[r2SCAN] AgLuSSe (space group C2/m, no. 12): heat of formation = -1.43 eV per atom